DFT results

Crystal	Symmetry	System	Functional	Remark	Result
Hf0.5Zr0.5O2 in the tetragonal P42/nmc structure with Y replacing 6.25% of the cations, charge-balanced by vacancies on 1.56% of the O sites	-	Hf15Zr15Y2O63 SQS supercell, one configuration, matched to the polar phase's (111) plane at -1% biaxial strain, own lowest-energy orientation	r2SCAN+rVV10	this method missed its lab check	ΔE relative to the polar Pca2_1 film 15.1 meV per formula unit
4H-carborundum	P6_3mc	Hf_C, 4H polytype, C(h) site, neutral, Hf relaxed off-site into an interstitial-vacancy-like configuration, defect concentration 1×10²⁰ cm⁻³, directionally averaged	PBEsol (partly with r2SCAN force constants) + T-matrix and Boltzmann transport	the same calculation in r2SCAN missed its lab check; from a small supercell, whose images affect the defect strongly; rough, as it relaxed to another structure than r2SCAN's; that move may be an artifact of one k-point; rough, as its distortion may be an artifact of one k-point	decrease in the lattice contribution to the thermal conductivity at 300 K 82 %; defect contribution to the thermal resistivity at 300 K 11 m K/kW
S diffusion toward the bulk at the Al-terminated RuAl(100) surface	-	S coverage 1.4 × 10¹⁴ cm⁻², on-surface → subsurface (to 2.15 Å depth), lowest-energy site for each	RPBE on rescaled rev-vdW-DF2 geometries	not checked against measurements; the saddle leads to a state with a displaced host atom	overall barrier height excluding zero-point energy 4.79 eV
β-phase Ga2O3 (C2/m) doped on Ga sites to W/(W + Ga) = 1.67 at.% (6.3×10²⁰ W atoms/cm³)	-	dopants: neutral and periodic, site neighbors: 6 O, lattice: undoped r2SCAN, site symmetry: m, SOC: off	LAK on r2SCAN geometries	not checked against measurements; dopant states pin the Fermi level, so the carrier count is an estimate	mean energy of the minority-spin W d level in the conduction band (above the valence band edge) 6.49 eV; bottom of the minority-spin W d level in the conduction band (above the valence band edge) 6.12 eV; top of the minority-spin W d level in the conduction band (above the valence band edge) 6.82 eV; occupancy of the minority-spin W d resonance in the conduction band 0.0 %; share on W of the minority-spin W d level in the conduction band 42 %
α-PbO2-type TiO2 supercell of 8 formula units with 1 Ti replaced by Be and another 2 by Ta	-	lowest-energy config. found, stress σ = 0	HSE06 on r2SCAN+rVV10 geometries	the same calculation in r2SCAN+rVV10 missed its lab check; the rutile cell is partly reconstructed; the α-PbO2-type cell is partly reconstructed; these methods wrongly put other TiO2 phases below rutile; the α-PbO2-type cell's phonons weren't tested	total energy referenced to the rutile polymorph 25.9 meV per formula unit
copper	Fm-3m	Ni_Cu-O_i pair, cell with 108 lattice sites, defect–defect distance 1.87 Å, 4 bridging host atoms, O 5-fold coordinated to Cu	r²SCAN	-	closest O-Cu contact 1.97 Å
CH2CHCH2_ads → CH2CCH2_ads + H_ads on silicon-terminated NiSi2(111)	-	-	harmonic transition-state theory on rev-vdW-DF2	this method missed its lab check on barriers	log10 of the forward rate coefficient in s⁻¹ at 200 °C 1.3; log10 of the forward rate coefficient in s⁻¹ at 300 °C 3.5; log10 of the forward rate coefficient in s⁻¹ at 400 °C 5.0; log10 kb (s⁻¹ per site, unit coverages) at 300 °C 3.8
Rh(CH2CHCH2)(CO)2(a) → Rh(CH2CHCH2)(CO)(a) + CO(a), RhAl(110), Al/Rh termination	-	-	optB88-vdW//rev-vdW-DF2	the same calculation in rev-vdW-DF2 missed its lab check	activation barrier relative to the adsorbed reactant 0.26 eV; apparent activation barrier, referenced to the gas-phase reactant -2.63 eV